Calculated properties

The (Hf_{Zr}–N_{O}) defect complex in baddeleyite (ZrO2) (charge +2, spin 1/2, on the O site with 3 Zr at a mean 2.09 Å, about C1 symmetry, nucleus: Zr with 7 O at 2.07 to 2.31 Å, 3.15 Å from the atom with the most spin) was studied in HSE06 hybrid DFT, where its ⁹¹Zr quadrupole coupling constant C_Q equals -44.7 MHz, its η_EFG equals 0.07, its N↑ − N↓ in the atom's Voronoi cell equals 0.006 electrons, its spin-up minus spin-down s occupation in the atom's PAW sphere equals 0.002 electrons, its net p-electron spin within the atom's projector augmented-wave sphere equals 0.001 electrons and its d-orbital spin population in the atom's PAW sphere equals 0.004 electrons.